DFT results

Compound & Case & Functional & Remark & ¹⁷O C_Q [MHz] \\
\hline
a-InGaZnO4 at a low density of 5.24 g/cm³ & O atom (bonded to 3 In; to 4 In without the defect; 3.60 Å from the defect) at an O vacancy (charge 0; the missing O was bonded to 3 In and 1 Zn; nearest metals In at 1.5 Å, In at 2.0 Å, Zn at 2.8 Å, In at 2.8 Å and In at 3.3 Å) & HSE06 on r2SCAN geometries & such values missed their lab check; a learned potential made the glass; the sign means little, as η is near 1 & -3.04 \\